CH$_2$CHCHCH$_2$(ads) → CH$_2$CHCHCH(ads) + H(ads) on the Mo(110) surface was studied in rev-vdW-DF2, where its d$_{TS}$(C-H), breaking bond equals 1.59 Å, its ν$_{imag}$ of the transition state (magnitude, slab frozen) equals 1016 cm⁻¹, its Bader charge on the adsorbate in the transition state (net) equals -1.24 e and its zero-point vibrational energy correction to the forward reaction barrier equals -0.09 eV. formation of cyclo[CCCH$_2$CHCHCCHCH]* and H* from cyclo[CCCH$_2$CHCHCCH$_2$CH]* on the Rh(111) facet was studied in rev-vdW-DF2, where its d$_{TS}$(C-H), breaking bond equals 1.49 Å, its ν$_{imag}$ of the transition state (magnitude, slab frozen) equals 876 cm⁻¹, its Bader charge on the adsorbate in the transition state (net) equals -0.57 e and its zero-point vibrational energy correction to the forward reaction barrier equals -0.16 eV. the reaction CCHCH2CO* → CCHCHCO* + H* on Ru(0001) was studied in rev-vdW-DF2, where its d$_{TS}$(C-H), breaking bond equals 1.52 Å, its ν$_{imag}$ of the transition state (magnitude, slab frozen) equals 833 cm⁻¹, its Bader charge on the adsorbate in the transition state (net) equals -1.08 e and its zero-point vibrational energy correction to the forward reaction barrier equals -0.13 eV. Within rev-vdW-DF2, the reaction HCHO* → HCO* + H* on Ni(111) is found to have a d$_{TS}$(C-H), breaking bond of 1.55 Å, a ν$_{imag}$ of the transition state (magnitude, slab frozen) of 773 cm⁻¹, a Bader charge on the adsorbate in the transition state (net) of -0.49 e and a zero-point vibrational energy correction to the forward reaction barrier of -0.15 eV. the surface reaction CH$_3$CH$_2$CH$_2$CH$_3$(a) → CH$_3$CH$_2$CH$_2$CH$_2$(a) + H(a) on the Si termination of hexagonal MoSi$_2$(10-11) was studied in rev-vdW-DF2, where its d$_{TS}$(C-H), breaking bond equals 1.45 Å, its ν$_{imag}$ of the transition state (magnitude, slab frozen) equals 1247 cm⁻¹, its Bader charge on the adsorbate in the transition state (net) equals -0.35 e and its zero-point vibrational energy correction to the forward reaction barrier equals -0.13 eV. CH$_3$CHCH* -> CH$_3$CCH* + H* on PtSi(011) with Si termination, in the b < a < c setting was studied in rev-vdW-DF2, where its d$_{TS}$(C-H), breaking bond equals 1.38 Å, its ν$_{imag}$ of the transition state (magnitude, slab frozen) equals 842 cm⁻¹, its Bader charge on the adsorbate in the transition state (net) equals -0.99 e and its zero-point vibrational energy correction to the forward reaction barrier equals -0.17 eV. CH$_3$CH$_2$CH$_2$CH$_3$(ads) → CH$_3$CH$_2$CH$_2$CH$_2$(ads) + H(ads) on the Ir(211) surface was studied in rev-vdW-DF2, where its d$_{TS}$(C-H), breaking bond equals 1.52 Å, its ν$_{imag}$ of the transition state (magnitude, slab frozen) equals 792 cm⁻¹, its Bader charge on the adsorbate in the transition state (net) equals 0.09 e and its zero-point vibrational energy correction to the forward reaction barrier equals -0.09 eV. Within rev-vdW-DF2, the reaction Mo(Cp)* → Mo(cyclo[CCHCHCHCH])* + H* on Si-terminated Mo3Si(110) is found to have a d$_{TS}$(C-H), breaking bond of 1.66 Å, a ν$_{imag}$ of the transition state (magnitude, slab frozen) of 597 cm⁻¹, a Bader charge on the adsorbate in the transition state (net) of -0.27 e and a zero-point vibrational energy correction to the forward reaction barrier of -0.16 eV. CH$_2$N(ads) → HCN(ads) + H(ads) on the Cu(111) surface was studied in rev-vdW-DF2, where its d$_{TS}$(C-H), breaking bond equals 1.58 Å, its ν$_{imag}$ of the transition state (magnitude, slab frozen) equals 682 cm⁻¹, its Bader charge on the adsorbate in the transition state (net) equals -0.46 e and its zero-point vibrational energy correction to the forward reaction barrier equals -0.21 eV. the reaction Co(acac)2* → Co(CH3C(O)CHC(CH2)O)(acac)* + H* on Co(0001) (acac: acetylacetonate) was studied in rev-vdW-DF2 (remark: it probably has a faster way to split), where its d$_{TS}$(C-H), breaking bond equals 1.46 Å, its ν$_{imag}$ of the transition state (magnitude, slab frozen) equals 808 cm⁻¹, its Bader charge on the adsorbate in the transition state (net) equals -1.25 e and its zero-point vibrational energy correction to the forward reaction barrier equals -0.14 eV.